Simulation summary

Crystal & Symmetry & Case & Method & Remark & Result \\
\hline
a-In–Ga–Zn–O with cation ratio In:Ga:Zn = 3:1:2 & - & O atom (bonded to 1 In, 1 Ga and 2 Zn at 1.85 to 2.11 Å), defect-free, quenched sample 4 & r2SCAN with semicore states & such values missed their lab check; a learned potential made the glass & oxygen-17 quadrupolar coupling C_Q 2.71 MHz \\
theta-Al2O3 & - & aluminum–oxygen divacancy, charge 0, spin 1/2, on the Al site with 4 O at a mean 1.77 Å and the O site with 3 Al at a mean 1.83 Å, about Cs symmetry, nucleus: Al with 6 O at 1.85 to 2.04 Å, 1.89 Å from the atom with the most spin, mean of 2 alike & PBEsol on HSE06 geometries & - & ²⁷Al nuclear quadrupole coupling constant (NQCC) 3.28 MHz; integrated spin magnetization in the atom's Voronoi volume -0.004 electrons \\
C inserted interstitially at a Σ3 symmetric tilt grain boundary in BCC Mo (boundary plane (111), tilt axis [1-10]) & - & one C atom per 0.17 nm² of boundary, pulled along its normal at 0 K with the lateral lattice held, 30-site bicrystal 4.5 Å across at its narrowest with boundaries 14 Å apart, strain counted from the clean bicrystal's length, tension positive & PBEsol & - & tensile stress at 0% strain -5.7 GPa; tensile stress at 3% strain 6.7 GPa; tensile stress at 6% strain 16.4 GPa; tensile stress at 9% strain 24.0 GPa; tensile stress at 12% strain 29.8 GPa; tensile stress at 15% strain 34.1 GPa \\
amorphous SiO2 with 4.1 OH per nm² & - & Mo(CO)6 adsorbed on a full inhibitor layer of HCOOH (bound by HCOOH + OH* → CHO2* + H2O; 4.1 per nm²), 1.45 nm² cell, gas at 10 Pa & transition-state theory on r2SCAN+rVV10 & not checked against measurements; one patch of a glass that a learned potential made; the slab has a lower form; with estimated vibrations & log₁₀ of the equilibrium fractional surface coverage of the undissociated molecule at 250 °C, reactions excluded -8.1 \\
Mn–Hf pair (neutral atoms, isolated) & - & lowest electronic state found, relative to the separate atoms & scalar-relativistic LDA & not checked against measurements; lacks spin-orbit coupling, which matters here & interaction energy at a separation of 1 Å 114.0 eV; interaction energy at a separation of 1.1 Å 64.88 eV; interaction energy at a separation of 1.2 Å 35.71 eV; interaction energy at a separation of 1.3 Å 18.24 eV; interaction energy at a separation of 1.4 Å 8.009 eV; interaction energy at a separation of 1.5 Å 2.286 eV \\
aqueous cleavage of the Si-O bond of SiH-O at a corner of the cage Si4O6, whose other corners bear H (a cluster model of hydrogen silsesquioxane) by HF2⁻ & - & 3 further explicit waters, etchant at 1 mol/L, associative path & LC-ωPBE-D3(BJ)/SMD//B3LYP-D4 & this method missed its lab check; no saddle was found, so a constrained structure stands in for it & activation free energy from the separated reactants to the first transition state (Si–F bond formation) at 25 °C 34.2 kJ/mol \\
aqueous conversion of [FeCl5(H2O)]²⁻ (octahedral, sextet) to [FeCl5]²⁻ (trigonal bipyramidal, sextet) & - & balanced by liquid water & LC-ωPBE-D3(BJ)/SMD//B3LYP-D4 with no outer waters & not checked against measurements & ΔG⦵ at 25 °C -19.8 kJ/mol \\
thermal ALD of IrSi on Si-terminated IrSi(011) (axes b < a < c) from Ir(EtCp)(cod), then SiH4 & - & doses: 10 Pa for 2 s then 100 Pa for 10 s, with 5 s purges, cod: 1,5-cyclooctadiene & a mean-field microkinetic model on r2SCAN+rVV10//rev-vdW-DF2 (worse than guessing on published processes) & this model missed its lab check; growth from the precursor alone may be false; the model has no sink for the precursor's carbon, so any that stays limits growth; no growth of IrSi, with solid SiC favoured; that may be false, as this functional puts deposition too far uphill & net Ir loading per cycle at T = 200 °C 0.00 atoms/nm²; net Si loading per cycle at T = 200 °C 0.00 atoms/nm²; net Ir loading per cycle at T = 300 °C 0.00 atoms/nm²; net Si loading per cycle at T = 300 °C 0.00 atoms/nm²; net Ir loading per cycle at T = 400 °C 0.00 atoms/nm²; net Si loading per cycle at T = 400 °C 0.00 atoms/nm² \\
BAs & No. 216 & (111) CTB, a rotation twin, with 10×10²⁰ free holes per cm³ & PBEsol on r2SCAN geometries & not checked against measurements & fault energy per unit area -1.2 mJ/m² \\
gaseous GeMe3(StBu)⁻ & - & doublet, anion of: (tert-butanethiolato)trimethylgermane & ωB97X-D3(BJ) & the ion is at best metastable & shortest center-to-ligand Ge-C distance 1.990 Å; max. central atom-ligand distance d(Ge-C) 2.055 Å; Ge–S interatomic distance 2.649 Å; smallest ∠(C–Ge–C) 99 deg; largest carbon–germanium–carbon bond angle 103 deg; smallest C–Ge–S bond angle 89 deg \\
C–Ar pair (neutral atoms, isolated) & - & lowest electronic state found, spin-unrestricted & scalar-relativistic r2SCAN & - & mean-square total spin ⟨S²⟩ at a distance of 0.1 Å 6.00; mean-square total spin ⟨S²⟩ at a distance of 0.125 Å 2.01; mean-square total spin ⟨S²⟩ at a distance of 0.15 Å 2.00; mean-square total spin ⟨S²⟩ at a distance of 0.2 Å 0.00; mean-square total spin ⟨S²⟩ at a distance of 0.25 Å 0.00; mean-square total spin ⟨S²⟩ at a distance of 0.3 Å 0.00 \\
amorphous oxide of In and Zn in the atomic ratio 5:1 & - & In atom (neighbours O at 2.10, 2.13, 2.25, 2.32 and 2.38 Å; nearest metal In at 3.32 Å; 4.0 Å from the defect) at an O vacancy (charge +2; the missing O was bonded to 4 In; nearest metals In at 2.1 Å, In at 2.2 Å, In at 2.3 Å, In at 2.3 Å and In at 3.4 Å) & r²SCAN & such values missed their lab check, which had only other elements; a learned potential made the glass; includes a lasting rearrangement of the glass & ¹¹⁵In NMR quadrupolar coupling parameter C_Q -234 MHz; quadrupole asymmetry parameter η 0.61 \\